{"formula": "an Al vacancy near the interface of Si3N4 on the polar faces of Al0.25Ga0.75N", "case": "5.8 Å into the Al0.25Ga0.75N from interface 1, the metal face, (0001), of Al0.25Ga0.75N against Si3N4, at a site bonded to 4 N", "xc": "HSE06", "remark": "one site in one model; a metastable level; the defect moves or rebonds away from this site; this method missed its lab check; includes rebonding", "ET,vert(+2→+1) − EV(Al0.25Ga0.75N) [eV]": 2.16, "relaxation energy after the vertical transition from charge +2 to +1 [eV]": 1.14, "ET,vert(+1→+2) − EV(Al0.25Ga0.75N) [eV]": 0.39, "relaxation energy after the vertical transition from charge +1 to +2 [eV]": 0.64, "ΔQ (+2/+1) [amu^½ Å]": 5.4}